First-principles data

According to HSE06 hybrid DFT, AlTaO4 in Cmmm has a calculated min. direct gap of 3.49 eV.

At the HSE06 hybrid DFT level, BaHfB2O6 in R-3, rhombohedral shows a calculated min. direct gap of 6.61 eV.

At the r2SCAN meta-GGA level, NaAgF6 (sodium silver fluoride) in R-3, rhombohedral shows a calculated min. direct gap of 2.08 eV.

At the HSE06 hybrid DFT level, InGaCm2O6 in P2_1/c, monoclinic shows a calculated min. direct gap of 4.40 eV.

At the HSE06 hybrid DFT level, NaBa4CuO10C2 in I-42m, tetragonal shows a calculated min. direct gap of 3.55 eV, a ρ_calc of 5.17 g cm⁻³ and an energy relative to competing phases of -30 meV/atom.

At the HSE06 hybrid DFT level, K2ICl2 in I4/m shows a calculated min. direct gap of 1.40 eV.

At the HSE06 hybrid DFT level, RbBa2Ta3O10 in I4mm shows a calculated min. direct gap of 3.84 eV.

At the HSE06 hybrid DFT level, VIBr in Pca2_1, orthorhombic shows a calculated min. direct gap of 3.32 eV.

According to HSE06 hybrid DFT, Be2Al2Se5 (beryllium aluminum selenide) in P2_1, monoclinic has a calculated min. direct gap of 4.01 eV.

According to HSE06 hybrid DFT, Cs4CuAuSb2 (cesium copper gold antimonide) in C2/m, monoclinic has a calculated min. direct gap of 1.92 eV.

At the HSE06 hybrid DFT level, Ba2TeS3 in Pmc2_1, orthorhombic shows a calculated min. direct gap of 1.93 eV.

According to HSE06 hybrid DFT, Ca4TiSn3O12 (calcium titanium tin oxide) in P-1, triclinic has a calculated min. direct gap of 5.04 eV, a ρ_calc of 5.23 g cm⁻³ and an energy relative to competing phases of 8 meV/atom.

At the HSE06 hybrid DFT level, Cs2NiAs4 in Cccm shows a calculated min. direct gap of 0.77 eV.

According to r2SCAN+D3, MgO2H2 in Fdd2, orthorhombic has a calculated min. direct gap of 6.02 eV.

According to HSE06 hybrid DFT, Tl3Cu3Ta2S8 (thallium copper tantalum sulfide) in C2, monoclinic has a calculated min. direct gap of 3.00 eV.

According to DFT (PBE), CsYMgTe3 (cesium yttrium magnesium telluride) in Cmcm, orthorhombic has a calculated min. direct gap of 1.82 eV.

At the r2SCAN meta-GGA level, V2NF in P2_1/c, monoclinic shows a calculated min. direct gap of 0.06 eV.

According to HSE06 hybrid DFT, Bi2TmO4I in P4/mmm, tetragonal (remark: 4f levels left out) has a calculated min. direct gap of 2.85 eV.

At the HSE06 hybrid DFT level, Pb2CdI6 in P-3m1 shows a calculated min. direct gap of 2.95 eV.

According to HSEsol, BaGe2S5 in P31m, trigonal has a calculated min. direct gap of 2.60 eV and a ρ_calc of 3.85 g cm⁻³. Experiment gives BaGe2S5 (cubic, Fd-3m) a density of 3.48 g/cm³.

At the r2SCAN+U level, MgNiO2HF in Pmmn, orthorhombic shows a calculated min. direct gap of 3.84 eV.

According to r2SCAN+rVV10, Rb2PoBr6 in Fm-3m, cubic has a calculated min. direct gap of 2.99 eV.

At the HSE06 hybrid DFT level, Ba2SrCl6 in P-6 shows a calculated min. direct gap of 5.99 eV.

At the DFT (PBE) level, Na6O(CO3)2 in P-3 shows a calculated min. direct gap of 1.91 eV.

At the HSE06 hybrid DFT level, GaS (gallium sulfide) in Pnnm, orthorhombic shows a calculated min. direct gap of 2.93 eV. Measurements on GaS (phase not stated) find a smallest direct gap of 3.05 eV (single crystal, 77 K).

According to DFT (PBE), Pb2Hf5O12 in C2 has a calculated min. direct gap of 2.56 eV.

According to r2SCAN+U, LiVO(PO4) in Cmme has a calculated min. direct gap of 2.38 eV.

According to HSE06 hybrid DFT, Be5BCN3 in P-6m2, hexagonal has a calculated min. direct gap of 4.17 eV, a ρ_calc of 2.71 g cm⁻³ and an energy relative to competing phases of 57 meV/atom.

According to HSE06 hybrid DFT, MnFeSe2 (manganese iron selenide) in Ibam, orthorhombic has a calculated min. direct gap of 1.68 eV.

At the HSE06 hybrid DFT level, Na3ScF6 in P21/c shows a calculated min. direct gap of 9.32 eV.

At the HSE06 hybrid DFT level, Be12C3N4 in R3, rhombohedral shows a calculated min. direct gap of 3.45 eV.

According to r2SCAN meta-GGA, NaCrTe2 in Fd-3m has a calculated min. direct gap of 0.84 eV.